DFT results

(101)-oriented alpha-cristobalite SiO2 with a silanol number of 4.9 OH/nm2 (all single silanols), reaction O-H* + O-Sn(NMe2)3* → (O)2Sn(NMe2)2* + HNMe2 (later ligand exchange; following O-H* + Sn(NMe2)4 → O-Sn(NMe2)3* + HNMe2; the grafted Sn is bonded to one O of the surface), cell area 1.63 nm² by r2SCAN+rVV10 (remark: this method missed its lab check on barriers; a higher saddle may lie on the way; the saddle covers only a later part of the step) -> activation energy Ea 0.09 eV, effective barrier with desorption included (largest climb from any state to a later one along the reaction path) 0.32 eV